First-principles data

- ordered YSi0.5Ge0.5 (space group Amm2): revTPSS (remark: doubtful: it includes the strain energy of another functional's geometry) energy of mixing from YSi and YGe in the Cmcm structure 6.924 meV/atom